At the HISS+SOC level, a Cs2SeF4Cl2(101) slab [I4/m, tetragonal] (5.8 Å film) shows a valence band maximum below the vacuum level of 7.15 eV.
At the PBEsol level, Fe-site Cu (Cu_Fe) in Fe3VZr2 [R-3m, rhombohedral] (1 in 12) shows a unit cell dimension a of 5.050 angstrom, a unit-cell parameter c of 11.40 angstrom, a ⟨d⟩ from the doped site to its 12 NNs of 2.695 angstrom and a lattice volume change on a per-atom basis of 0.227 %.
According to PBEsol+DMFT, a neutral Mn vacancy (V_Mn) (site 1 of 2) in Mn3Si [Pmmn, orthorhombic] (32-atom cell) has a largest lasting magnetic moment of any d shell in the paramagnetic regime of 2.309 μ_B and a largest instantaneous d-shell magnetic moment of 2.870 μ_B.
At the r2SCAN level, Rh2Cs2Se3S [Cm, monoclinic] (remark: doubtful) shows a direction-averaged hole mass m_h (harmonic mean) of 0.988 m₀.
According to PBEsol, an Al3InN2P2(11-20) slab [P3m1, trigonal] (7.0 Å film) has a surface energy σ of 0.22 J m⁻².
At the PBEsol+DMFT level, a PdK4As2(0001) slab [R-3m, rhombohedral] (9.2 Å film) shows a largest lasting magnetic moment of any d shell in the paramagnetic regime of 0.082 μ_B, a largest instantaneous d-shell magnetic moment of 0.704 μ_B and a ratio of the quasiparticle effective mass to the band mass of 1.031.
At the PBEsol level, a neutral Cd vacancy (V_Cd) in CdK4Br6 [R-3c, rhombohedral] (44-atom cell) shows a net spin magnetic moment per cell of 2 μ_B and a maximum local spin moment of 0.174 μ_B.
According to PBEsol, a Ti2AlKO6(010) slab [C2/c, monoclinic] (11.4 Å film) has a surface energy σ of 1.21 J m⁻².
According to HSE06, Na2FeBr4 [Cmmm] has a formation energy from the elements of -1.45 eV/atom.
According to DD-r²SCANH, Zn3CdMg2Te6 [P1, triclinic] has a calculated largest gap near E_F of 2.717 eV and a calculated energy gap between occupied and unoccupied states of 2.717 eV.
At the HSE06 level, a film with its surfaces parallel to the (001) planes of CuAg4 (about 9 Å thick ({111} on the underlying cubic axes), with Zn for the outermost Ag) shows a calculated band gap of 0.00 eV.
According to HISS, Hg2MgTe3 [Cmc21, orthorhombic] has a calculated direct band gap of 1.390 eV and a direction-averaged hole mass m_h (harmonic mean) of 0.257 m₀.
According to PBEsol, an Al4InSb5(100) slab [I-4, tetragonal] (9.8 Å film) has an electron affinity of 4.18 eV.
At the HSE06 level, the (110) surface of SrZrPt2 [P4/mmm] (9.6 Å film) shows a calculated band gap of 0.00 eV.
At the MACE-MPA-0 (machine-learned potential) level, Cu-site Fe (Fe_Cu) in Cu2LiSi [Fm-3m, cubic] (1 in 16) shows a substitutional energy of 0.23 eV.
According to PET-OMat-S (machine-learned potential), a Cu4Ni(101) slab [I4/mmm, tetragonal] (5.0 Å film) has a surface energy σ of 1.84 J m⁻².
At the HISS+SOC level, an alpha-UNa2O4(100) slab (14.2 Å film) (remark: doubtful: the k-points may have missed a band edge, or a crossing of bands) shows a calculated band gap of 4.26 eV.
According to PBEsol, Ge substituting for Bi in Ti6PdBi [Pm-3] (1 in 4) has an electronic density of states near the Fermi level (within about 0.4 eV) of 1.132 states/eV per atom.
At the rVV10 level, Mo2Ta2S5Se3 [P3m1, trigonal] shows an electronic density of states near the Fermi level (within about 0.4 eV) of 0.388 states/eV per atom.
According to r²SCAN+D3(BJ)-ATM, N-site O (O_N) (next to 1 Al and 3 Ga) in AlGa3N4 [Pmm2, orthorhombic] (1 in 16) has a substitutional energy of -0.38 eV.
At the r2SCAN level, the (110) surface of ScPdNiGa [F-43m] (8.7 Å film) shows a vacuum work function of 3.93 eV.
According to r²SCAN+D3(BJ), a neutral S vacancy (V_S) (site 1 of 2) in Pt4S2Se5Te [P3m1, trigonal] (36-atom cell) has an electronic density of states near the Fermi level (within about 0.4 eV) of 0.248 states/eV per atom.
At the r²SCAN+rVV10 level, CdMgSe2 [P-4m2, tetragonal] shows a calculated largest gap near E_F of 1.993 eV and a calculated energy gap between occupied and unoccupied states of 1.993 eV.
According to r²SCAN+SOC, Al-site Ge (Ge_Al) in Al12V [Im-3, cubic] (1 in 24) (remark: doubtful: it includes the strain energy of another functional's geometry) has a substitutional energy of 0.10 eV.
According to LDA, Zr-site Ta (Ta_Zr) in ZrSiC2 [P3m1, trigonal] (1 in 9) (remark: doubtful: it includes the strain energy of another functional's geometry) has a substitutional energy of 0.38 eV.
According to r2SCAN, a neutral Sb-on-Co antisite defect (Sb_Co) (4-fold site) in Co6MgSbAs3 [P-6m2, hexagonal] (33-atom cell) has an electronic density of states near the Fermi level (within about 0.4 eV) of 0.507 states/eV per atom, an electron spin polarization in an energy window around E_F of -3.60 % and a maximum local spin moment of 1.443 μ_B.
According to TASK, the (010) surface of Bi3AsS3 [P21/m] (10.3 Å film) has an electron affinity of 4.13 eV.
At the r2SCAN level, Sn-site In (In_Sn) in SnCu2MgTe4 [I-42m, tetragonal] (1 in 4) shows a substitutional energy of -0.47 eV.
At the rVV10 level, Al2Mg2S2Se3 [P-3m1, trigonal] shows an average electron effective mass of 0.18 m₀.
According to MS0, an Au4Y2Mg3(11-20) slab [P-3m1, trigonal] (9.5 Å film) (remark: doubtful: it includes the strain energy of another functional's geometry) has a surface energy σ of 1.11 J m⁻².
According to LDA, a VSiSb(100) slab [P4/nmm, tetragonal] (3.5 Å film) (remark: doubtful: the run may have ended in a false, metastable or unconverged electronic or spin state) has a vacuum work function of 4.59 eV.
At the r²SCAN+rVV10 level, Se-site P (P_Se) (next to 3 Ti) in Sn2TiS2Se4 [P-3m1, trigonal] (1 in 16) (remark: doubtful) shows a substitutional energy of 1.77 eV.